1. AlSiTe3 (P-31m, no. 162): HSE06 + spin-orbit coupling undoped carriers of each sign (900 K) 1.4e+16 per cm³
2. NaCdAs (Pnma): HSE06 + spin-orbit coupling undoped carriers of each sign (300 K) 5.1e+16 per cm³, undoped carriers of each sign (600 K) 7.8e+17 per cm³, undoped carriers of each sign (900 K) 2.8e+18 per cm³
3. TiSe5 (Cmcm, no. 63): HSE06 + spin-orbit coupling undoped carriers of each sign (300 K) 5.9e+17 per cm³, undoped carriers of each sign (600 K) 7e+18 per cm³, undoped carriers of each sign (900 K) 2.2e+19 per cm³
4. Mg6Bi2AsN (Fm-3m, no. 225): r²SCAN + spin-orbit coupling (remark: The undoped crystal's own electrons and holes change the coefficient by 10 μV/K or more up to 10¹⁸ per cm³ at 600 K and up to 10¹⁹ at 900 K, and the second set's often at heavier doping and lower temperature too. Those values, of which some even have their sign reversed, hang on the gap, and on giving electrons and holes the same relaxation time. r2SCAN usually makes a gap too narrow. HSE06 gives these bands a gap of 0.39 eV) undoped carriers of each sign (300 K) 1.9e+15 per cm³, undoped carriers of each sign (600 K) 1.8e+17 per cm³, undoped carriers of each sign (900 K) 1.6e+18 per cm³
5. Sr4AsNTe (Cmcm, no. 63): HSE06 + spin-orbit coupling undoped carriers of each sign (600 K) 5.3e+14 per cm³, undoped carriers of each sign (900 K) 4.3e+16 per cm³
6. CdP2 (I4122, no. 98): r²SCAN + spin-orbit coupling (remark: The undoped crystal's own electrons and holes change the coefficient by 10 μV/K or more up to 10¹⁸ per cm³ at 900 K, and the second set's often at heavier doping and lower temperature too. Those values hang on the gap, and on giving electrons and holes the same relaxation time. r2SCAN usually makes a gap too narrow. HSE06 gives these bands a gap of 1.36 eV) undoped carriers of each sign (600 K) 3e+15 per cm³, undoped carriers of each sign (900 K) 1.4e+17 per cm³
7. BaRh2Si9 (C2/c, no. 15): HSE06 + spin-orbit coupling undoped carriers of each sign (300 K) 3.7e+16 per cm³, undoped carriers of each sign (600 K) 3.5e+18 per cm³, undoped carriers of each sign (900 K) 2.1e+19 per cm³
8. SrCaP2 (P-62m): HSE06 + spin-orbit coupling undoped carriers of each sign (600 K) 1.1e+15 per cm³, undoped carriers of each sign (900 K) 1e+17 per cm³
9. Cu2MgGeSe4 (I-42m, no. 121): r²SCAN + spin-orbit coupling (remark: The undoped crystal's own electrons and holes change the coefficient by 10 μV/K or more up to 10¹⁸ per cm³ at 600 K and up to 10¹⁹ at 900 K, and the second set's often at heavier doping and lower temperature too. Those values, of which some even have their sign reversed, hang on the gap, and on giving electrons and holes the same relaxation time. r2SCAN usually makes a gap too narrow. HSE06 gives these bands a gap of 1.15 eV) undoped carriers of each sign (300 K) 1.2e+15 per cm³, undoped carriers of each sign (600 K) 3e+17 per cm³, undoped carriers of each sign (900 K) 3.1e+18 per cm³
10. HfSeS (P3m1, no. 156): r²SCAN + spin-orbit coupling (remark: The undoped crystal's own electrons and holes change the coefficient by 10 μV/K or more up to 10¹⁸ per cm³ at 900 K, and the second set's often at heavier doping and lower temperature too. Those values hang on the gap, and on giving electrons and holes the same relaxation time. r2SCAN usually makes a gap too narrow. HSE06 gives these bands a gap of 1.28 eV) undoped carriers of each sign (600 K) 1.8e+16 per cm³, undoped carriers of each sign (900 K) 7.2e+17 per cm³
11. SrAl2Ge2 (P-3m1): r²SCAN + spin-orbit coupling (remark: The undoped crystal's own electrons and holes change the coefficient by 10 μV/K or more up to 10²⁰ per cm³ at 300 K, up to 10²⁰ at 600 K and up to 10²⁰ at 900 K, and the second set's often at heavier doping and lower temperature too. Those values, of which some even have their sign reversed, hang on the overlap, and on giving electrons and holes the same relaxation time. r2SCAN can close a real gap. HSE06 gives these bands no gap) undoped carriers of each sign (300 K) 7e+19 per cm³, undoped carriers of each sign (600 K) 1e+20 per cm³, undoped carriers of each sign (900 K) 1.5e+20 per cm³
12. BaCaSn (Pnma, no. 62): r²SCAN + spin-orbit coupling (remark: The undoped crystal's own electrons and holes change the coefficient by 10 μV/K or more up to 10¹⁹ per cm³ at 600 K and up to 10²⁰ at 900 K, and the second set's often at heavier doping and lower temperature too. Those values, of which some even have their sign reversed, hang on the gap, and on giving electrons and holes the same relaxation time. r2SCAN usually makes a gap too narrow. HSE06 gives these bands a gap of 0.57 eV) undoped carriers of each sign (300 K) 2.5e+15 per cm³, undoped carriers of each sign (600 K) 7.2e+17 per cm³, undoped carriers of each sign (900 K) 7.4e+18 per cm³
13. BaSr3Bi2O (I4mm, no. 107): r²SCAN + spin-orbit coupling (remark: The undoped crystal's own electrons and holes change the coefficient by 10 μV/K or more up to 10¹⁹ per cm³ at 900 K, and the second set's often at heavier doping and lower temperature too. Those values hang on the gap, and on giving electrons and holes the same relaxation time. r2SCAN usually makes a gap too narrow. HSE06 gives these bands a gap of 0.68 eV) undoped carriers of each sign (300 K) 1.2e+14 per cm³, undoped carriers of each sign (600 K) 7.9e+16 per cm³, undoped carriers of each sign (900 K) 9.7e+17 per cm³
14. ZrGeTeSe3 (Cmc21, no. 36): HSE06 + spin-orbit coupling undoped carriers of each sign (600 K) 1.2e+16 per cm³, undoped carriers of each sign (900 K) 3.8e+17 per cm³
15. rock-salt SnSe (Fm-3m): r²SCAN + spin-orbit coupling (remark: The undoped crystal's own electrons and holes change the coefficient by 10 μV/K or more up to 10¹⁸ per cm³ at 300 K, up to 10¹⁹ at 600 K and up to 10²⁰ at 900 K, and the second set's often at heavier doping and lower temperature too. Those values, of which some even have their sign reversed, hang on the gap, and on giving electrons and holes the same relaxation time. r2SCAN usually makes a gap too narrow. HSE06 gives these bands a gap of 0.20 eV) undoped carriers of each sign (300 K) 7.5e+17 per cm³, undoped carriers of each sign (600 K) 1.2e+19 per cm³, undoped carriers of each sign (900 K) 3.9e+19 per cm³
16. GeAsSe (C2/m, no. 12): r²SCAN + spin-orbit coupling (remark: The undoped crystal's own electrons and holes change the coefficient by 10 μV/K or more up to 10¹⁸ per cm³ at 600 K and up to 10¹⁹ at 900 K, and the second set's often at heavier doping and lower temperature too. Those values, of which some even have their sign reversed, hang on the gap, and on giving electrons and holes the same relaxation time. r2SCAN usually makes a gap too narrow. HSE06 gives these bands a gap of 1.06 eV) undoped carriers of each sign (600 K) 2.2e+17 per cm³, undoped carriers of each sign (900 K) 3.7e+18 per cm³